Computed values

With r2SCAN+rVV10//rev-vdW-DF2, we obtain for SiH4 adsorbed on Si-terminated MnP-type RhSi(011) (axes b < a < c) precovered with 4.4 PF3 per nm² (1.58 nm² surface supercell) (remark: the same calculation in rev-vdW-DF2 missed its lab check on clean surfaces; an adsorbed state may be short-lived; it may split as it lands) a surface binding energy of the adsorbate, Eb (negative if bound) of -0.26 eV.